Simulation summary

Within r²SCAN+rVV10, the reaction [C4H11O2Si]* + Mo(CO)6 → [C4H11O2Si]Mo(CO)5* + CO at a full inhibitor layer of butyltrihydroxysilane (bound by Si(nBu)(OH)3 + H* → SiC4H11O2* + H2O; 2.8 per nm²) on non-crystalline SiO2 with 4.1 surface OH groups per square nanometer (A = 1.45 nm² per cell) (remark: not checked against measurements; an unconfirmed saddle; one patch of a glass that a learned potential made; the slab has a lower form) is found to have a transition-state energy (relative to the separated reactants) of 0.70 eV and an activation barrier (from the adsorbed state) of 1.37 eV.

The reaction O-H* + HfCp(OMe)3 → O-Hf(C5H5)(OMe)2* + MeOH (HfCp(OMe)3 = (cyclopentadienyl)trimethoxohafnium) at a full inhibitor layer of bis(dimethylamino)dimethylsilane (bound by SiMe2(NMe2)2 + H* → SiC4H12N* + C2H7N; 1.7 per nm²) on non-crystalline HfO2 with 6.7 surface OH groups per square nanometer (A = 1.19 nm² per cell) was studied in r²SCAN+rVV10 (remark: not checked against measurements; includes a rearrangement of the surface; one patch of a glass that a learned potential made; the top may be a constrained point on the way into the layer), where its transition-state energy (relative to the separated reactants) equals -0.06 eV and its shift of the transition-state energy by the inhibitor (inhibited less uninhibited surface, each at its best site) equals 1.94 eV.

Within rev-vdW-DF2//r²SCAN+rVV10, the reaction Hf(OtBu)4 → C16H35HfO4* + H* (by C-H scission; Hf(OtBu)4 = tetrakis(tert-butoxo)hafnium) at a full inhibitor layer of butanal (bound by butanal → C4H7O* + ½ H2; 3.8 per nm²) on clean (0001) surface of ruthenium (A = 1.57 nm² per cell) (remark: not checked against measurements; the inhibitors move aside, over an unknown barrier) is found to have a transition-state energy (relative to the separated reactants) of 1.00 eV, an activation barrier (from the adsorbed state) of 1.92 eV, a shift of the transition-state energy by the inhibitor (inhibited less uninhibited surface, each at its best site) of 2.55 eV and a reaction energy (from the separated reactants to the adsorbed products) of 0.94 eV.

Within HSE06-D3(BJ)//r²SCAN+rVV10, the reaction O-H* + MoCp2H2 → O-MoH2(C5H5)* + CpH (MoCp2H2 = bis(cyclopentadienyl)dihydridomolybdenum) at a full inhibitor layer of acetylacetone (enol) (bound by Hacac + OH* → C5H7O2* + H2O; 3.6 per nm²) on amorphous Al2O3 with 7.2 OH per nm² (1.11 nm² cell) (remark: not checked against measurements; from a constrained structure, not a true saddle; one patch of a glass that a learned potential made; the slab has a lower form) is found to have a transition-state energy (relative to the separated reactants) of 4.46 eV, an activation barrier (from the adsorbed state) of 5.13 eV and a shift of the transition-state energy by the inhibitor (inhibited less uninhibited surface, each at its best site) of 3.81 eV.

Within r²SCAN+rVV10, the reaction O-H* + HfCpCl3 → O-HfCl3* + CpH (HfCpCl3 = trichloro(cyclopentadienyl)hafnium) on beta-Si3N4 (0001) with 6.0 OH and 6.0 NH groups per nm² (A = 1.50 nm² per cell) (remark: this method missed its lab check on barriers; the slab has a lower form) is found to have a transition-state energy (relative to the separated reactants) of 0.52 eV.

Within r²SCAN+rVV10, the reaction Mo(NMe2)4 → C8H23MoN4* + H* (by C-H scission, on the surface's metal atoms; Mo(NMe2)4 = tetrakis(dimethylamido)molybdenum) at a full inhibitor layer of aniline (bound by aniline → C6H6N* + ½ H2; 4.5 per nm²) on pristine TiN(100) (A = 1.78 nm² per cell) (remark: not checked against measurements; from a constrained structure, not a true saddle; the inhibitors move aside, over an unknown barrier) is found to have a transition-state energy (relative to the separated reactants) of 3.65 eV and a shift of the transition-state energy by the inhibitor (inhibited less uninhibited surface, each at its best site) of 6.61 eV.

Within r²SCAN+rVV10, the reaction HfI4 → HfI3* + I* at a full inhibitor layer of butylphosphonic acid (bound by BuPO3H2 → PC4H10O3* + ½ H2; 5.4 per nm²) on clean (110) surface of tungsten (A = 1.48 nm² per cell) (remark: not checked against measurements; from a constrained structure, not a true saddle) is found to have a transition-state energy (relative to the separated reactants) of 7.39 eV, an activation barrier (from the adsorbed state) of 8.01 eV and a shift of the transition-state energy by the inhibitor (inhibited less uninhibited surface, each at its best site) of 12.59 eV.

The reaction Hf(NMe2)4 → C8H23HfN4* + H* (by C-H scission, on the surface's metal atoms; Hf(NMe2)4 = tetrakis(dimethylamido)hafnium) on Mo(110) surface covered by half a monolayer of oxygen on triply coordinated sites in a (2×1) pattern (A = 1.12 nm² per cell) was studied in optB88-vdW//r²SCAN+rVV10 (remark: r2SCAN+rVV10 missed its lab check on barriers; a lower path may exist; crowded by its periodic images; other bonds change too), where its transition-state energy (relative to the separated reactants) equals -2.23 eV.

Within PBE0-D3(BJ) on r²SCAN+rVV10 geometries, the reaction Si-O + HF → Si-F + H-O of one molecule with one Si-O bond in a-SiOₓ (x = 1.5, Si44O66 model) (search over bonds of this kind, lowest result) (remark: barely checked against measurements; the glass is a bond-switching model; probably about 0.2 eV too low, to judge by coupled cluster on molecules) is found to have a transition-state energy (relative to the free gas and the empty glass) of 0.36 eV.

Within r²SCAN+rVV10, the reaction HfCl4 → HfCl3* + Cl* at a full inhibitor layer of (dimethylamino)trimethylsilane (bound by SiMe3(NMe2) + H* → SiC3H9* + C2H7N; 2.8 per nm²), less one molecule per cell, on Cu2O(100) with 5.6 bridging OH per nm² (a model of copper's native oxide) (1.43 nm² cell) (remark: not checked against measurements; from a constrained structure, not a true saddle) is found to have a transition-state energy (relative to the separated reactants) of -1.40 eV, an activation barrier (from the adsorbed state) of 0.32 eV and a shift of the transition-state energy by the inhibitor (inhibited less uninhibited surface, each at its best site) of -0.17 eV.

Within r²SCAN+rVV10, the reaction Zr(NMe2)4 → Zr(NMe2)3* + NMe2* (Zr(NMe2)4 = tetrakis(dimethylamido)zirconium) at a full inhibitor layer of acetic acid (bound by AcOH → C2H3O2* + ½ H2; 6.7 per nm²) on clean (111) surface of copper (A = 1.48 nm² per cell) (remark: not checked against measurements; an unconfirmed saddle; the inhibitors move aside, over an unknown barrier) is found to have a transition-state energy (relative to the separated reactants) of 0.75 eV, an activation barrier (from the adsorbed state) of 1.34 eV and a shift of the transition-state energy by the inhibitor (inhibited less uninhibited surface, each at its best site) of 2.25 eV.

Within optB88-vdW//r²SCAN+rVV10, the reaction O-H* + MoCl5 → O-MoCl4* + HCl at a full inhibitor layer of butylphosphonic acid (bound by BuPO3H2 + OH* → PC4H10O3* + H2O; 4.7 per nm²), less one molecule per cell, on amorphous Ta2O5 with 4.7 OH per nm² (1.27 nm² cell) (remark: not checked against measurements; from a constrained structure, not a true saddle; one patch of a glass that a learned potential made; the reference layer relaxed to a lower form; the slab has a lower form) is found to have a transition-state energy (relative to the separated reactants) of 1.17 eV, an activation barrier (from the adsorbed state) of 2.45 eV and a shift of the transition-state energy by the inhibitor (inhibited less uninhibited surface, each at its best site) of 3.27 eV.